In at the Σ7 (111) twist grain boundary in fcc Cu, substituting on the most compressed Cu site, one solute atom per 1.16 nm²
functional: r²SCAN
remark: this method missed its lab check
solute segregation energy, referenced to a substitutional site in bulk Cu (negative values favour segregation): -0.01 eV